BaCuMg$_2$S$_4$ [Cmcm]; r2SCAN (remark: metallic, and in good metals electrons carry most of the heat); bulk over shear modulus 2.35; longitudinal sound speed 5.13 km/s; transverse sound speed 2.68 km/s; mean sound speed 2.99 km/s; Debye temperature 325 K; minimum lattice thermal conductivity 0.77 W/(m K)
YBiV2O8 [I-4m2]; r2SCAN; bulk over shear modulus 2.93; longitudinal sound speed 6.01 km/s; transverse sound speed 2.91 km/s; mean sound speed 3.27 km/s; Debye temperature 406 K; minimum lattice thermal conductivity 1.1 W/(m K)